When a neutral nitrogen interstitial in monoclinic AlGa7N5P3 (space group Pm, #6) (pure-element reservoirs, 32-atom supercell) is calculated with r²SCAN, the E_f is 2.45 eV.
We ran PET-OMAD-S+D3(BJ) (machine-learned potential) on a neutral missing gallium atom in CuAu-ordered GaAs0.5Sb0.5 (pure-element reservoirs, 32-atom supercell) and found that its E_f is 1.97 eV.
We ran LDA on a neutral H interstitial in NpB2 (space group P6/mmm) (24-atom cell, B-rich) (remark: doubtful: the cells may differ in a second way, such as a distortion that only some of them made, so their differences needn't come from the stated change) and found that its E_f is -0.05 eV.
When neutral indium on the tellurium site (site 1 of 3) in monoclinic ordered In0.6Ga0.4Te (space group C2/m, #12) (pure-element reservoirs, 30-atom supercell) is calculated with PET-OMat-S (machine-learned potential), the E_f is 0.62 eV.
When neutral gallium on the palladium site in trigonal Ga2PdPt3Y2 (space group P3m1, #156) (pure-element reservoirs, 32-atom supercell) is calculated with PET-MAD-S 1.6 (machine-learned potential), the E_f is 0.56 eV.
We ran HSE06 on a neutral magnesium interstitial in trigonal IrMgSrO6 (space group P312, #149) (pure-element reservoirs, 27-atom supercell) (remark: doubtful: it includes the strain energy of another functional's geometry) and found that its E_f is -6.40 eV.
We ran PET-OMat-S (machine-learned potential) on a neutral Cd vacancy (site 1 of 2) in NaCdSbS3 (space group C2/c) (24-atom cell, from the pure elements) and found that its E_f is 2.98 eV.
When a neutral Cs vacancy (site 2 of 2) in Cs3As2Cl9 (space group P-3m1) (28-atom cell, from the pure elements) is calculated with WC (remark: doubtful: it includes the strain energy of another functional's geometry), the E_f is 4.66 eV.